1. adsorbate-free Rh (111) facet, surface Rh atom (bonded to H and 9 Rh; level with the adsorbate-free surface's top heavy atom; one of 3 alike) beside reacted HCl (split into Cl (on Rh) and H (on Rh)), θ = 1.01 nm⁻²: RPBE ΔSCF on r2SCAN+rVV10 geometries (remark: other products may be lower) rhodium 3d5/2 electron binding energy below the Fermi level after calibration against a single experimental peak 306.80 eV, ΔBE(Rh 3d5/2) vs. the substrate peak -0.42 eV